DFT results

| Formula | Space group | System | Functional | Remark | Result |
|---|---|---|---|---|---|
| amorphous In-Ga-Zn oxide (In:Ga:Zn = 1:1:4) | - | Zn atom (neighbours O at 2.02, 2.02, 2.02 and 2.02 Å; nearest metal Zn at 2.83 Å; 4.18 Å from the defect) at interstitial H (charge 0; as H on metal; nearest metals Zn at 1.8 Å, Zn at 1.9 Å, Zn at 2.9 Å, Zn at 2.9 Å and Ga at 3.2 Å) | r2SCAN meta-GGA | a learned potential made the glass; this form is never the stable one in HSE06 | spin-up minus spin-down s-electron count in the atomic PAW sphere -0.001 electrons; p contribution to the atom's net spin in its projector augmented-wave (PAW) sphere -0.001 electrons; l = 2 spin population in the atom's PAW augmentation sphere 0.003 electrons |
| amorphous Hf<sub>2</sub>Si<sub>2</sub>O<sub>5</sub>N<sub>2</sub> network | - | reaction Hf-N + NH3 → Hf-NH2 + H-N of one molecule with one Hf-N bond, at one 2.01 Å bond picked for a low transition state and for a low product, with the attacked Hf bonded to 4 O and 2 N, and the leaving N to 2 Si and 1 Hf at angles of 121° and 138° to the bond | PBE0-D3(BJ) on r2SCAN+rVV10 geometries | a learned potential made the glass; the attacked bond doesn't fully break; a higher saddle may lie on the way | calculated E<sub>g</sub>(Γ) at the transition state 5.18 eV |
| amorphous In-Ga-Zn oxide (In:Ga:Zn = 1:2:1) | - | Ga atom (bonded to 4 O; 3.84 Å from the defect) at an O vacancy holding one H (charge -1; as H on metal; the missing O was bonded to 1 In and 2 Ga; nearest metals In at 1.6 Å, Ga at 1.7 Å, Ga at 2.0 Å, Zn at 3.4 Å and In at 3.8 Å) | r2SCAN meta-GGA | not checked against measurements; a learned potential made the glass; metals trap two of the electrons, and in HSE06 such forms are almost never as stable as charge +1; without the cell's charged background, about 0.2 eV higher per unit of positive charge; with the core hole its sign may differ | initial-state Ga 1s binding energy relative to the average for gallium in the defect-free film 0.13 eV; initial-state ΔBE(Ga 1s) vs. the same atom without the defect -0.09 eV |
| ZrGeSb | P4/nmm | r2SCAN structure | r2SCAN meta-GGA | - | Fermi velocity averaged over the Fermi surface 7.50 ×10⁵ m/s |